Crystal; Case; Method; Remark; d(Ga–Br) of the new bond in the product [Å]
unpassivated In0.5Ga0.5As(110) surface; "etch step *Ga + *AsH2 + HBr(g) → *Ga-Br + AsH3(g) (HBr turning AsH2 into AsH3, with its Br going to Ga; once the site has reacted with 2 HBr), 1.46 nm² surface cell"; r2SCAN+rVV10; the alloy is an ordered stand-in; 2.35